DFT results

monoclinic H4SnP2F2 (space group C2/m, no. 12), -3% (001) biaxial strain by PET-OMAD-S+D3(BJ) (machine-learned potential) -> E_strained − E_unstrained 5.080 meV per atom, mean in-plane stress σ∥ (positive = tensile) -2.023 GPa
monoclinic HfSn2S4Se2 (space group Cm, no. 8), (001) in-plane biaxial strain of +2.4%, no out-of-plane cell relaxation by r2SCAN+D3(BJ) -> E_strained − E_unstrained 12.61 meV per atom, mean in-plane stress σ∥ (positive = tensile) 3.315 GPa
AgCuTl2S4 (space group I-42m), +1.2% biaxial strain in the (001) plane by r2SCAN meta-GGA -> E_strained − E_unstrained 0.969 meV per atom, mean in-plane stress σ∥ (positive = tensile) 0.540 GPa
triclinic As2OSeS (space group P1, no. 1), -0.8% (010) biaxial strain by rVV10 -> E_strained − E_unstrained 0.272 meV per atom, mean in-plane stress σ∥ (positive = tensile) -0.255 GPa
tetragonal GeSiC2 (space group P-4m2, no. 115), (001) in-plane biaxial strain of +2.4%, no out-of-plane cell relaxation by PBEsol+D3(BJ) -> E_strained − E_unstrained 18.82 meV per atom, mean in-plane stress σ∥ (positive = tensile) 10.96 GPa
monoclinic CaGaAlSe2S2 (space group P2_1, no. 4), +1.6% (010) biaxial strain by SevenNet-0 (machine-learned potential) -> E_strained − E_unstrained 3.669 meV per atom, mean in-plane stress σ∥ (positive = tensile) 1.421 GPa
GaAl3BP5 (space group R3m), +2% biaxial strain in the (0001) plane, other dimensions held by GGA-PBEsol -> E_strained − E_unstrained 9.696 meV per atom, mean in-plane stress σ∥ (positive = tensile) 4.008 GPa
monoclinic Ag3As11 (space group Cm, no. 8), -2% (001) biaxial strain by MACE-MPA-0 (machine-learned potential) -> E_strained − E_unstrained 3.432 meV per atom
L12 Pt3Ni (space group Pm-3m, no. 221), strained +4.5% in shear between [110] and [001] by MEAM (force field) -> E_strained − E_unstrained 7.750 meV per atom, shear stress 3.923 GPa
weberite-type La3TaO7, under uniaxial strain of +1% in the [100] direction, other dimensions fixed by PET-OMat-S (machine-learned potential) -> E_strained − E_unstrained 1.101 meV per atom, uniaxial stress σ (positive in tension) 2.301 GPa
orthorhombic Sb2Se3, under uniaxial strain of +2% in the [001] direction, other dimensions fixed by MACE-MPA-0+D3(BJ) (machine-learned potential) -> E_strained − E_unstrained 1.539 meV per atom, uniaxial stress σ (positive in tension) 0.872 GPa
tetragonal PtNi4 (space group I4/m, no. 87), under uniaxial strain of -1.5% in the [110] direction by MEAM (force field) -> E_strained − E_unstrained 1.648 meV per atom, uniaxial stress σ (positive in tension) -2.988 GPa
1T-HfSe2 (space group P-3m1), +1% uniaxial strain along [0001] by rev-vdW-DF2 -> E_strained − E_unstrained -0.053 meV per atom, uniaxial stress σ (positive in tension) 0.328 GPa
beta-Ga2O3, +2% (001) biaxial strain by GGA-PBEsol -> E_strained − E_unstrained 8.635 meV per atom, mean in-plane stress σ∥ (positive = tensile) 6.490 GPa
trigonal Ca2SF2 (space group P-3m1, no. 164), strained +1.5% in shear between [0001] and [1-100] by r2SCAN+D4 -> E_strained − E_unstrained 0.628 meV per atom, shear stress 0.781 GPa
tetragonal Mg2LaZn2 (space group I4/mmm, no. 139), -3% (110) biaxial strain by SevenNet-l3i5 (machine-learned potential) -> E_strained − E_unstrained 10.19 meV per atom, mean in-plane stress σ∥ (positive = tensile) -2.372 GPa
BaLaAgS3 (space group Cmcm), +3% uniaxial strain along [001] by r2SCAN+SOC -> E_strained − E_unstrained 5.071 meV per atom, uniaxial stress σ (positive in tension) 1.996 GPa
BC8 Si, under uniaxial strain of +2.4% in the [111] direction by DFT-LDA -> E_strained − E_unstrained 4.929 meV per atom, uniaxial stress σ (positive in tension) 3.674 GPa
CrMn2Ni (space group Fm-3m), +3.6% biaxial strain in the (001) plane, other dimensions held by MEAM (force field) -> E_strained − E_unstrained 28.01 meV per atom, mean in-plane stress σ∥ (positive = tensile) 9.631 GPa
tetragonal HfFeNiSi2 (space group I-4m2, no. 119), under uniaxial strain of -2.4% in the [001] direction by PET-OMat-S (machine-learned potential) -> E_strained − E_unstrained 5.248 meV per atom, uniaxial stress σ (positive in tension) -5.221 GPa
rhombohedral Mg2In2O5 (space group R3m, no. 160), under uniaxial strain of +1.5% in the [0001] direction by PET-MAD-S 1.6 (machine-learned potential) -> E_strained − E_unstrained 1.575 meV per atom, uniaxial stress σ (positive in tension) 2.627 GPa
ZnS (space group P63mc), +1% uniaxial strain along [1-100], other dimensions held by Stillinger-Weber (force field) -> E_strained − E_unstrained 0.622 meV per atom, uniaxial stress σ (positive in tension) 1.007 GPa
rhombohedral Cd3HgTe4 (space group R3m, no. 160), under uniaxial strain of +1.5% in the [1-100] direction by PBEsol+D3(BJ) -> E_strained − E_unstrained 0.822 meV per atom, uniaxial stress σ (positive in tension) 0.554 GPa
tetragonal Ba3CaSe4 (space group P4/mmm, no. 123), under uniaxial strain of -4.5% in the [110] direction by r2SCAN meta-GGA -> E_strained − E_unstrained 23.24 meV per atom, uniaxial stress σ (positive in tension) -5.238 GPa